According to r2SCAN, an O vacancy with 2 Y in place of 2 Hf beside it near the interface of amorphous HfO2 on amorphous InGaZnO4 (0.0 Å into the amorphous HfO2 from interface 1) (remark: one site in one model; includes a wider rearrangement of the stack; a lower structure may be missing; a nearby site is lower; a lower state of another sort isn't counted; not checked against measurements) has a passivation reaction energy (negative if exothermic) exchanging atoms with hcp Y and hcp Hf (Fermi level at mid-gap of amorphous InGaZnO4) of 3.53 eV.